{"compound": "Ca2ScBiO6", "space_group": "P21/c", "method": "HSE06", "theoretical VBM–CBM gap [eV]": 3.92}
{"compound": "InGa3Al2As6 (100)", "space_group": "C2", "system": "film thickness 12.1 Å", "method": "r2SCAN+D3(BJ)-ATM", "theoretical VBM–CBM gap [eV]": 1.28}
{"compound": "Ca3Ir2Zn3", "space_group": "Cmcm", "method": "HISS", "theoretical VBM–CBM gap [eV]": 0.00}
{"compound": "SnPtS3Se", "space_group": "Cm", "system": "sheet, 3 layers", "method": "HISS+SOC", "theoretical VBM–CBM gap [eV]": 2.17}
{"compound": "BaPb3O4", "space_group": "Pm", "method": "rev-vdW-DF2", "theoretical VBM–CBM gap [eV]": 1.86}
{"compound": "MgAgAs-type TmAuSn", "method": "HSE03", "theoretical VBM–CBM gap [eV]": 0.00}
{"compound": "Ag2PdF4", "space_group": "P21/c", "method": "HSE06", "theoretical VBM–CBM gap [eV]": 2.83}
{"compound": "HfCoSi2 (001)", "space_group": "Cmcm", "system": "film thickness 5.8 Å", "method": "PBEsol", "theoretical VBM–CBM gap [eV]": 0.00}